First-principles data

| Crystal | Space group | System | Functional | Remark | Result |
|---|---|---|---|---|---|
| CaIr₂Zn₄ | I4/mmm | (101) surface, 8.2 Å film | DFT-LDA | doubtful: it includes the strain energy of another functional's geometry | E_surf 2.2 J/m2 |
| KLiAg₂I₄ | I222 | - | PBE0 | - | median optical excitation energy 8.175 eV |
| Rb₂Na₂Cu₂SbP | Pm | - | GGA-PBEsol | doubtful: the cell and its end members may not have kept one structure | energy of mixing ΔE_mix (reference states: RbNaCuP and RbNaCuSb, both in space group P21/m) 2.411 meV per atom |
| Cs₂SrSn₂Se₄ | C2/m | neutral Se-site vacancy (V_Se) (7-fold site), 27-atom cell, from the pure elements | PET-OMat-S+D3(BJ) (machine-learned potential) | - | energy of formation 2.6 eV |
| Ta₃Nb₄N₇ | Amm2 | N-site O (O_N) (site 1 of 7), 7.14% O | r²SCAN | - | lattice parameter a 2.886 Å; lattice parameter b 2.947 Å; unit-cell edge length c 35.69 Å; average of the 6 shortest interatomic distances from the doping site 2.241 Å; relative change in volume per atom 0.128 % |
| BeCdO₂ | I4̄2d | (110) surface, 9.8 Å film | HSE | - | valence band maximum below the vacuum level 6.7 eV |
| VPd6Sb | P4/mmm | neutral Pd vacancy (next to 8 Pd and 4 Sb), 32-atom cell, from the pure elements | PET-OMat-S (machine-learned potential) | - | energy of formation 0.7 eV |
| Pt₆Ag₅ | C2/m | - | HSE12 | - | calculated band gap Eg 0.0 eV |
| Sc₅Rh₆Ga | Immm | (001) surface, 13.3 Å film | GGA-PBEsol | - | density of states within about 0.2 eV of the Fermi energy 0.608 states/eV per atom |
| Al7P3As3Sb | Imm2 | neutral As vacancy (site 3 of 3), 28-atom cell, from the pure elements | r²SCAN | - | energy of formation 4.4 eV |
| PdNi₄ | C2/m | (100) surface, 3.6 Å film | PBEsol+DMFT | - | highest long-lived on-site d-electron moment in the paramagnetic (PM) phase 0.827 μB; largest instantaneous d-electron local moment 1.042 μB; m*/m_band 5.871 |
| PrCrO4 | I41/amd | - | r²SCAN | - | magnetic moment 0.5 Bohr magnetons per atom |